When Na7O2I2Cl (No. 139) is calculated with DFT-r2SCAN, the ab-plane hole mass is 6.0 m_e and the hole eff. mass (c direction) is 30 m_e.